Simulation summary

HISS run on Si dangling bond (backed by two O and one Si) with added SH near the interface of SiO2 on Si0.75Ge0.25(110) strained to Si, distance from interface 1 into the amorphous SiO2: 1.4 Å (remark: one site in one model; the site was built around H, so may be tight; a lower structure may be missing; its depth differs with its charge; not checked against measurements) finished: passivation reaction energy (negative if exothermic) exchanging atoms with orthorhombic S8 and H2 molecules (Fermi level at mid-gap of Si0.75Ge0.25) = -1.82 eV, passivation energy using H2S, liberating 1/2 H2, negative when exothermic, with EF at gap centre of Si0.75Ge0.25 = -1.32 eV